DFT results

| compound | symmetry | theory | result |
|---|---|---|---|
| ScRhGe | P4/nmm | r2SCAN | average Bader volume of Sc 11.8 Å3; average Bader volume of Rh 17.6 Å3; average Bader volume of Ge 22.7 Å3 |
| HfZrPt | Pnma | r2SCAN | average Bader volume of Hf 15.0 Å3; average Bader volume of Zr 16.0 Å3; average Bader volume of Pt 30.8 Å3 |
| C2H8N2O7V2Zn2 | P2_1 | r2SCAN+U+rVV10 | average Bader volume of N 12.2 Å3; average Bader volume of H 4.4 Å3; average Bader volume of Zn 10.2 Å3; average Bader volume of V 7.7 Å3; average Bader volume of C 7.5 Å3; average Bader volume of O 16.2 Å3 |
| VMoNiIr | Pmmm | r2SCAN | average Bader volume of V 9.3 Å3; average Bader volume of Mo 13.7 Å3; average Bader volume of Ni 11.6 Å3; average Bader volume of Ir 18.3 Å3 |
| Pd6CuBi | P4/mmm | r2SCAN | average Bader volume of Pd 16.0 Å3; average Bader volume of Cu 11.6 Å3; average Bader volume of Bi 18.2 Å3 |
| Sr4MnSn3O12 | Im-3m | r2SCAN+U | average Bader volume of Sr 16.2 Å3; average Bader volume of Mn 6.7 Å3; average Bader volume of Sn 9.0 Å3; average Bader volume of O 13.1 Å3 |
| Zr5TiIn3 | P6_3/mcm | r2SCAN | average Bader volume of Zr 18.9 Å3; average Bader volume of Ti 17.5 Å3; average Bader volume of In 28.5 Å3 |
| YPd6Cu5 | Cmmm | r2SCAN | average Bader volume of Y 12.8 Å3; average Bader volume of Pd 16.8 Å3; average Bader volume of Cu 11.8 Å3 |
| RbCl2F7 | P-1 | r2SCAN | average Bader volume of Rb 26.3 Å3; average Bader volume of Cl 14.8 Å3; average Bader volume of F 15.2 Å3 |
| Sr8Pd3Pt2 | Cmmm | r2SCAN | average Bader volume of Sr 22.7 Å3; average Bader volume of Pd 40.6 Å3; average Bader volume of Pt 50.0 Å3 |
| MgRu2Al2 | P4/mbm | r2SCAN | average Bader volume of Mg 5.6 Å3; average Bader volume of Ru 26.7 Å3; average Bader volume of Al 7.0 Å3 |
| Cu7AgAu4 | C2/m | r2SCAN | average Bader volume of Cu 11.5 Å3; average Bader volume of Ag 16.4 Å3; average Bader volume of Au 19.2 Å3 |
| ZnTe5 | Cmmm | r2SCAN+rVV10 | average Bader volume of Zn 15.3 Å3; average Bader volume of Te 32.7 Å3 |
| PaFeAsN | P4/nmm | r2SCAN | average Bader volume of Pa 17.4 Å3; average Bader volume of Fe 12.9 Å3; average Bader volume of As 21.9 Å3; average Bader volume of N 11.1 Å3 |
| Rb(H2SeO3)(HSeO3) | P212121 | r2SCAN | average Bader volume of Rb 27.1 Å3; average Bader volume of H 1.4 Å3; average Bader volume of Se 15.5 Å3; average Bader volume of O 17.2 Å3 |
| ScNi3P2 | C2/m | r2SCAN | average Bader volume of Sc 10.3 Å3; average Bader volume of Ni 11.1 Å3; average Bader volume of P 15.6 Å3 |